First-principles data

| Compound | Space group | System | Method | Remark | Result |
|---|---|---|---|---|---|
| InAs (F-43m) with Y on 6.25% of the In sites (1.1×10²¹ cm⁻³) | - | periodic array of neutral dopants, at the undoped r2SCAN+rVV10 lattice, no spin-orbit coupling | LAK on r2SCAN geometries | not checked against measurements | ΔE_VBM (doped minus undoped, host cores aligned) -0.127 eV; Bloch spectral weight of the VB edge 93 %; proportion of the VBM wavefunction residing on Y 4.4 %; CBM energy of the doped crystal relative to the pristine CBM, after alignment at the host cores 0.185 eV; CBM spectral weight 90 %; atom-projected weight of Y at the conduction band edge EC 1.1 % |
| cubic BAs | F-43m | substitutional Se solute on the As site at a coherent (111) twin boundary, a rotation twin, charge +1, relative to its site in the bulk on the polar fault's lower-energy side | PBEsol on rescaled r2SCAN geometries (VASP) | not checked against measurements; uncertain by about 0.005 eV from the potential step across the fault | E_seg (hexagonal stacking, 1.1 Å from the fault midplane toward the cation face) 0.021 eV; relative energy of the site in a cubic-stacked layer 1.7 Å from the fault centre towards the anion-terminated face 0.001 eV; relative energy of the site in a cubic-stacked layer 4.5 Å from the fault centre towards the anion-terminated face -0.004 eV |
| amorphous HfO2 surface bearing 6.7 OH groups per nm² | - | reaction O-H* + Si(nPr)(OMe)3 → O-Si(nPr)(OMe)2* + MeOH (Si(nPr)(OMe)3 = trimethoxy(propyl)silane), 1.19 nm² cell | ωB97M-V//r2SCAN+rVV10 | not checked against measurements; one patch of a glass that a learned potential made; other bonds change too | ΔE_rxn (separated reactants → adsorbed products) -1.66 eV; net reaction energy with reactants and products at infinite separation -0.83 eV; by-product desorption energy 0.83 eV |
| gaseous MoF2Cl3 | - | name: trichlorodifluoromolybdenum | ωB97X-D3(BJ) | - | lowest Hirshfeld spin population (Nα − Nβ) on one Cl atom 0.07; maximum Hirshfeld Nα − Nβ on one Cl atom 0.08 |
| alpha-quartz SiO2 | P3221 | boron–phosphorus defect pair (BSi–PSi), charge +1, spin 1/2, about C1 symmetry, nucleus: O with 2 Si at 1.61 to 1.62 Å, 4.47 Å from the atom with the most spin | HSE | - | ¹⁷O isotropic hyperfine coupling constant -4.93 MHz; axial component of the ¹⁷O hyperfine tensor, (A∥ − A_iso)/2 -4.02 MHz; CQ(¹⁷O) -5.42 MHz; quadrupolar asymmetry parameter ηQ 0.12; ∫(ρ↑ − ρ↓) dV over the atom's Voronoi cell 0.021 electrons; Ns↑ − Ns↓ in the atom's PAW sphere 0.001 electrons |
| the Al adatom on Al-terminated D022 Al3Ta(101) | - | ideal cut, lowest-energy termination | RPBE + transition-state theory with r2SCAN vibrations | the same calculation in r2SCAN missed its lab check on pure metals' adatoms; this ideal face wouldn't be stable in equilibrium | base-10 logarithm of the defect diffusion coefficient (cm²/s) parallel to [010] at 300 °C -8.2 |
| O2 molecule at an interstitial site in amorphous InGaZnO with an In:Ga:Zn ratio of 3:1:2 | - | at a site beside a void where it rests at charge 0 as a triplet O2 molecule, with O bonded to Zn at 2.48 Å, and O bonded to In at 2.46 Å, Fermi level at the conduction band minimum, against O2 gas | HISS | a learned potential made the glass; not checked against measurements, and a related check on crystals missed; without dispersion; one site in one model | E^f (q = 0) 1.88 eV; E^f (q = -1) 0.45 eV; E^f (q = -2) -0.63 eV |
| amorphous In-Zn oxide (In:Zn = 1:1) | - | In atom (bonded to 6 O at 2.14 to 2.32 Å), defect-free, quenched sample 3 | r2SCAN with semicore states | such values missed their lab check, which had only other elements; a learned potential made the glass | ¹¹⁵In NQCC (C_Q) -125 MHz |
| surface reaction SiI2N(C(CH3)(NCH(CH3)2))(CH(CH3)2)(ads) → SiIN(C(CH3)(NCH(CH3)2))(CH(CH3)2)(ads) + I(ads) on NiSi(111) with Ni/Si termination | - | - | harmonic transition-state theory on r2SCAN+rVV10//rev-vdW-DF2 | the same calculation in rev-vdW-DF2 missed its lab check on barriers; the surface itself rearranges; the saddle has no imaginary mode on a rigid slab; close to its periodic image, so may depend on the cell's size | log10 of the backward rate constant in site⁻¹ s⁻¹ at 300 °C and unit coverages 4.4 |
| a vacancy of N in free-standing monolayer ZrNCl (β) | - | - | HSE | such sites, shapes and spins missed their lab check | total spin moment, charge state +2 1 Bohr magnetons; total spin moment, charge state +1 0.0 Bohr magnetons |
| polar orthorhombic (Pca21) ZrO2 with Mg on 3.12% of the cation sites and compensating vacancies on 1.56% of the O sites | - | (111) film at -1% biaxial strain, one quasi-random Zr31MgO63 cell, uniform polarization reversal through the tetragonal structure | HSE06 on r2SCAN+rVV10 geometries | not checked against measurements | energy barrier to polarisation reversal, ΔEb 30.1 meV per formula unit |
| clean TiN(100) surface | - | As atom (bonded to 3 H, and to Ti of the surface) of intact adsorbed AsH3, coverage 0.86 per nm² | PBEsol ΔSCF on r2SCAN+rVV10 geometries | not checked against measurements | EB(As 3d5/2) + Φ(adsorbate-free surface) − EB(As 3d5/2 of As bonded to 3 H in gas-phase AsH3) -2.43 eV |
| HfO2/SiO2/Si(110) | - | Si atom (bonded to 3 O at 1.61 to 1.68 Å and 1 Si at 2.36 Å; 1.4 Å from the defect's centre; 1.3 Å into the amorphous SiO2 from the SiO2/HfO2 interface nearest the channel's upper face) at an O vacancy (charge 0; 1.6 Å into the amorphous SiO2 from the SiO2/HfO2 interface nearest the channel's upper face) in a stack | r2SCAN ΔSCF on HSE06 geometries | atoms' shifts narrowly missed their lab check; one small model of the interface; the frozen core made Si's shifts 12% too large in test molecules | Si 2p core-level shift relative to the same atom in the defect-free structure -0.63 eV |
| RuAl | Pm-3m | Mn migration by the vacancy mechanism, on Ru's site, paired with a vacancy of Ru | optB86b-vdW on r2SCAN geometries | not checked against measurements; an upper bound; activation energies built on it missed their lab check | barrier to long-range 3D migration 2.20 eV; peak energy of the highest impurity–vacancy exchange step, measured from the most strongly bound impurity–vacancy pair 2.16 eV |
| silicon-doped zinc blende Al0.67Sc0.33N, 12.5% of cation sites, with vacancy compensation on 4.17% of cation sites | - | stress-free, one quasi-random Al24Sc16Si6N48 cell | r2SCAN+rVV10 | - | cell volume normalised by the number of cation sites 22.97 Å³ |
| amorphous In-Zn mixed oxide with a molar In-to-Zn ratio of 1:3 | - | O atom (bonded to 4 Zn; 3.78 Å from the defect) at interstitial H (charge -1; as a hydroxyl; nearest metals In at 2.3 Å, Zn at 2.4 Å, Zn at 2.6 Å, In at 2.7 Å and Zn at 2.7 Å) | LAK on r2SCAN geometries | such values missed their lab check; a learned potential made the glass; it may ionize in a larger cell; metals trap two of the electrons, and in HSE06 such forms are almost never as stable as charge +1 | ¹⁷O quadrupole coupling constant (C_Q) 5.23 MHz |